First-principles data

HSE06 with spin–orbit coupling gives a GaAs/AlₓGa₁₋ₓAs (x = 0.25) heterostructure, coherently strained to (001)-oriented GaAs a conduction-band offset (Al₀.₂₅Ga₀.₇₅As minus GaAs) of 0.174 eV, a valence-band offset (GaAs minus Al₀.₂₅Ga₀.₇₅As) of 0.146 eV, a calculated energy gap of GaAs of 1.304 eV and a calculated energy gap of Al₀.₂₅Ga₀.₇₅As of 1.623 eV. In the lab, the interface of GaAs with Al0.25Ga0.75As shows a conduction band offset of 0.2 eV (in size, approximate composition) and a valence band offset of 0.1 eV (in size, approximate composition).

HSE06 with spin–orbit coupling predicts that Al0.4375Ga0.5625N/Al0.6875Ga0.3125N on AlN(0001) has a conduction-band offset (Al₀.₆₈₇₅Ga₀.₃₁₂₅N minus Al₀.₄₃₇₅Ga₀.₅₆₂₅N) of 0.346 eV, a calculated energy gap of Al₀.₄₃₇₅Ga₀.₅₆₂₅N of 4.265 eV and a calculated energy gap of Al₀.₆₈₇₅Ga₀.₃₁₂₅N of 4.797 eV.

a dielectric-dependent hybrid with spin–orbit coupling predicts that PbHf0.5Ge0.5O3/YScO3 on PbHf0.5Ge0.5O3(001) (remark: this method failed a lab check: barrier for electrons) has a conduction-band offset (YScO₃ minus PbHf₀.₅Ge₀.₅O₃) of 2.531 eV.

a dielectric-dependent hybrid with spin–orbit coupling predicts that a KNbₓSb₁₋ₓO₃ (x = 0.75)/BaSnₓGe₁₋ₓO₃ (x = 0.5) heterostructure, coherently strained to (001)-oriented GdScO₃ (remark: this method failed a lab check: barrier for electrons) has a conduction-band offset (BaSn₀.₅Ge₀.₅O₃ minus KNb₀.₇₅Sb₀.₂₅O₃) of -0.935 eV.

HSE06 with spin–orbit coupling gives an AlₓGa₁₋ₓAs (x = 0.0625)/AlAs heterostructure, coherently strained to (001)-oriented In₀.₁₂₅Al₀.₈₇₅As a conduction-band offset (AlAs minus Al₀.₀₆₂₅Ga₀.₉₃₇₅As) of 0.139 eV, a valence-band offset (Al₀.₀₆₂₅Ga₀.₉₃₇₅As minus AlAs) of 0.561 eV, a calculated energy gap of Al₀.₀₆₂₅Ga₀.₉₃₇₅As of 1.213 eV and a calculated energy gap of AlAs of 1.913 eV.

HSE06 with spin–orbit coupling predicts that GaAs/In0.375Ga0.625As0.5P0.5 on GaAs(001) has a conduction-band offset (In₀.₃₇₅Ga₀.₆₂₅As₀.₅P₀.₅ minus GaAs) of -0.028 eV, a valence-band offset (GaAs minus In₀.₃₇₅Ga₀.₆₂₅As₀.₅P₀.₅) of 0.144 eV, a calculated energy gap of GaAs of 1.304 eV and a calculated energy gap of In₀.₃₇₅Ga₀.₆₂₅As₀.₅P₀.₅ of 1.420 eV.

HSE06 with spin–orbit coupling gives In0.5Al0.1875Ga0.3125Sb/InAs0.4375Sb0.5625 on InAs0.4375Sb0.5625(001) (remark: a layer has next to no gap) a conduction-band offset (InAs₀.₄₃₇₅Sb₀.₅₆₂₅ minus In₀.₅Al₀.₁₈₇₅Ga₀.₃₁₂₅Sb) of -0.574 eV, a valence-band offset (In₀.₅Al₀.₁₈₇₅Ga₀.₃₁₂₅Sb minus InAs₀.₄₃₇₅Sb₀.₅₆₂₅) of 0.110 eV, a calculated energy gap of In₀.₅Al₀.₁₈₇₅Ga₀.₃₁₂₅Sb of 0.478 eV and a calculated energy gap of InAs₀.₄₃₇₅Sb₀.₅₆₂₅ of 0.014 eV.

HSE06 with spin–orbit coupling predicts that Zn0.0625Mg0.9375S0.875Se0.125/Hg0.25Zn0.75S0.125Se0.875 on GaAs(001) has a conduction-band offset (Hg₀.₂₅Zn₀.₇₅S₀.₁₂₅Se₀.₈₇₅ minus Zn₀.₀₆₂₅Mg₀.₉₃₇₅S₀.₈₇₅Se₀.₁₂₅) of -1.124 eV, a valence-band offset (Zn₀.₀₆₂₅Mg₀.₉₃₇₅S₀.₈₇₅Se₀.₁₂₅ minus Hg₀.₂₅Zn₀.₇₅S₀.₁₂₅Se₀.₈₇₅) of -1.455 eV, a calculated energy gap of Zn₀.₀₆₂₅Mg₀.₉₃₇₅S₀.₈₇₅Se₀.₁₂₅ of 4.110 eV and a calculated energy gap of Hg₀.₂₅Zn₀.₇₅S₀.₁₂₅Se₀.₈₇₅ of 1.530 eV.

HSE06 with spin–orbit coupling gives an InP₁₋ₓSbₓ (x = 0.125)/InₓGa₁₋ₓAs (x = 0.5) heterostructure, coherently strained to (001)-oriented GaAs₀.₅Sb₀.₅ a conduction-band offset (In₀.₅Ga₀.₅As minus InP₀.₈₇₅Sb₀.₁₂₅) of -0.190 eV, a valence-band offset (InP₀.₈₇₅Sb₀.₁₂₅ minus In₀.₅Ga₀.₅As) of -0.073 eV, a calculated energy gap of InP₀.₈₇₅Sb₀.₁₂₅ of 0.924 eV and a calculated energy gap of In₀.₅Ga₀.₅As of 0.661 eV.

HSE06 with spin–orbit coupling predicts that Al0.875Ga0.125N/Al0.125Ga0.875N on AlN(0001) has a conduction-band offset (Al₀.₁₂₅Ga₀.₈₇₅N minus Al₀.₈₇₅Ga₀.₁₂₅N) of -1.019 eV, a calculated energy gap of Al₀.₈₇₅Ga₀.₁₂₅N of 5.327 eV and a calculated energy gap of Al₀.₁₂₅Ga₀.₈₇₅N of 3.584 eV.

HSE06 with spin–orbit coupling predicts that a Ge/In₀.₁₂₅Al₀.₅Ga₀.₃₇₅As heterostructure, coherently strained to (110)-oriented Ge (remark: this method failed a lab check: barrier for electrons) has a conduction-band offset (In₀.₁₂₅Al₀.₅Ga₀.₃₇₅As minus Ge) of 0.284 eV.

HSE06 with spin–orbit coupling gives an AlₓGa₁₋ₓAs (x = 0.5625)/AlₓGa₁₋ₓAs (x = 0.3125) heterostructure, coherently strained to (001)-oriented GaAs a conduction-band offset (Al₀.₃₁₂₅Ga₀.₆₈₇₅As minus Al₀.₅₆₂₅Ga₀.₄₃₇₅As) of -0.092 eV, a valence-band offset (Al₀.₅₆₂₅Ga₀.₄₃₇₅As minus Al₀.₃₁₂₅Ga₀.₆₈₇₅As) of -0.146 eV, a calculated energy gap of Al₀.₅₆₂₅Ga₀.₄₃₇₅As of 1.956 eV and a calculated energy gap of Al₀.₃₁₂₅Ga₀.₆₈₇₅As of 1.718 eV.

HSE06 with spin–orbit coupling gives an InₓGa₁₋ₓAs (x = 0.75)/AlSb heterostructure, coherently strained to (110)-oriented GaSb a conduction-band offset (AlSb minus In₀.₇₅Ga₀.₂₅As) of 1.481 eV, a valence-band offset (In₀.₇₅Ga₀.₂₅As minus AlSb) of -0.166 eV, a calculated energy gap of In₀.₇₅Ga₀.₂₅As of 0.118 eV and a calculated energy gap of AlSb of 1.433 eV.

HSE06 with spin–orbit coupling gives a Si₁₋ₓGeₓ (x = 0.4375)/Ge₁₋ₓSnₓ (x = 0.0625) heterostructure, coherently strained to (001)-oriented Ge a conduction-band offset (Ge₀.₉₃₇₅Sn₀.₀₆₂₅ minus Si₀.₅₆₂₅Ge₀.₄₃₇₅) of 0.354 eV, a valence-band offset (Si₀.₅₆₂₅Ge₀.₄₃₇₅ minus Ge₀.₉₃₇₅Sn₀.₀₆₂₅) of -0.448 eV, a calculated energy gap of Si₀.₅₆₂₅Ge₀.₄₃₇₅ of 0.640 eV and a calculated energy gap of Ge₀.₉₃₇₅Sn₀.₀₆₂₅ of 0.546 eV.

HSE06 with spin–orbit coupling predicts that a MgSe₁₋ₓTeₓ (x = 0.5)/ZnTe heterostructure, coherently strained to (001)-oriented ZnTe has a conduction-band offset (ZnTe minus MgSe₀.₅Te₀.₅) of 0.064 eV, a valence-band offset (MgSe₀.₅Te₀.₅ minus ZnTe) of -0.928 eV, a calculated energy gap of MgSe₀.₅Te₀.₅ of 2.853 eV and a calculated energy gap of ZnTe of 1.989 eV.

HSE06 with spin–orbit coupling predicts that an AlAs/Zn₀.₇₅Mg₀.₂₅S₀.₁₈₇₅Se₀.₈₁₂₅ heterostructure, coherently strained to (110)-oriented Ge (remark: this method failed a lab check: barrier for electrons) has a conduction-band offset (Zn₀.₇₅Mg₀.₂₅S₀.₁₈₇₅Se₀.₈₁₂₅ minus AlAs) of -0.152 eV.

a dielectric-dependent hybrid with spin–orbit coupling gives a BaZrₓSn₁₋ₓO₃ (x = 0.25)/BiScO₃ heterostructure, coherently strained to (001)-oriented PrScO₃ (remark: this method failed a lab check: barrier for electrons) a conduction-band offset (BiScO₃ minus BaZr₀.₂₅Sn₀.₇₅O₃) of -0.224 eV.

HSE06 with spin–orbit coupling predicts that a MgS₁₋ₓTeₓ (x = 0.625)/ZnSe₁₋ₓTeₓ (x = 0.6875) heterostructure, coherently strained to (001)-oriented GaSb has a conduction-band offset (ZnSe₀.₃₁₂₅Te₀.₆₈₇₅ minus MgS₀.₃₇₅Te₀.₆₂₅) of -0.438 eV, a valence-band offset (MgS₀.₃₇₅Te₀.₆₂₅ minus ZnSe₀.₃₁₂₅Te₀.₆₈₇₅) of -0.632 eV, a calculated energy gap of MgS₀.₃₇₅Te₀.₆₂₅ of 2.769 eV and a calculated energy gap of ZnSe₀.₃₁₂₅Te₀.₆₈₇₅ of 1.699 eV.

a dielectric-dependent hybrid with spin–orbit coupling gives β-Al1.25In0.25Ga0.5O3/β-Al0.5Ga1.5O3 on β-Al0.5Ga1.5O3(001) a conduction-band offset (β-Al₀.₅Ga₁.₅O₃ minus β-Al₁.₂₅In₀.₂₅Ga₀.₅O₃) of -0.274 eV, a calculated energy gap of β-Al₁.₂₅In₀.₂₅Ga₀.₅O₃ of 5.998 eV and a calculated energy gap of β-Al₀.₅Ga₁.₅O₃ of 5.547 eV.

HSE06 with spin–orbit coupling predicts that InAs/In0.5Ga0.5P0.375Sb0.625 on InAs(110) has a conduction-band offset (In₀.₅Ga₀.₅P₀.₃₇₅Sb₀.₆₂₅ minus InAs) of 0.647 eV, a valence-band offset (InAs minus In₀.₅Ga₀.₅P₀.₃₇₅Sb₀.₆₂₅) of -0.368 eV, a calculated energy gap of InAs of 0.300 eV and a calculated energy gap of In₀.₅Ga₀.₅P₀.₃₇₅Sb₀.₆₂₅ of 0.578 eV.

HSE06 with spin–orbit coupling gives an AlAs/AlAs₁₋ₓSbₓ (x = 0.3125) heterostructure, coherently strained to (001)-oriented GaAs₀.₉₃₇₅Sb₀.₀₆₂₅ a conduction-band offset (AlAs₀.₆₈₇₅Sb₀.₃₁₂₅ minus AlAs) of -0.016 eV, a valence-band offset (AlAs minus AlAs₀.₆₈₇₅Sb₀.₃₁₂₅) of -0.600 eV, a calculated energy gap of AlAs of 1.971 eV and a calculated energy gap of AlAs₀.₆₈₇₅Sb₀.₃₁₂₅ of 1.354 eV.

HSE06 with spin–orbit coupling gives an AlAs₁₋ₓPₓ (x = 0.375)/AlAs₁₋ₓPₓ (x = 0.125) heterostructure, coherently strained to (110)-oriented GaAs a conduction-band offset (AlAs₀.₈₇₅P₀.₁₂₅ minus AlAs₀.₆₂₅P₀.₃₇₅) of 0.080 eV, a valence-band offset (AlAs₀.₆₂₅P₀.₃₇₅ minus AlAs₀.₈₇₅P₀.₁₂₅) of -0.079 eV, a calculated energy gap of AlAs₀.₆₂₅P₀.₃₇₅ of 1.986 eV and a calculated energy gap of AlAs₀.₈₇₅P₀.₁₂₅ of 1.987 eV.

HSE06 with spin–orbit coupling predicts that an Al₀.₈₇₅Ga₀.₁₂₅As₀.₆₂₅P₀.₃₇₅/AlAs heterostructure, coherently strained to (001)-oriented GaAs has a conduction-band offset (AlAs minus Al₀.₈₇₅Ga₀.₁₂₅As₀.₆₂₅P₀.₃₇₅) of 0.105 eV, a valence-band offset (Al₀.₈₇₅Ga₀.₁₂₅As₀.₆₂₅P₀.₃₇₅ minus AlAs) of -0.053 eV, a calculated energy gap of Al₀.₈₇₅Ga₀.₁₂₅As₀.₆₂₅P₀.₃₇₅ of 1.920 eV and a calculated energy gap of AlAs of 1.971 eV.

a dielectric-dependent hybrid with spin–orbit coupling predicts that a SrTiO₃/YScO₃ heterostructure, coherently strained to (001)-oriented SrTiO₃ (remark: this method failed a lab check: barrier for electrons) has a conduction-band offset (YScO₃ minus SrTiO₃) of 3.074 eV.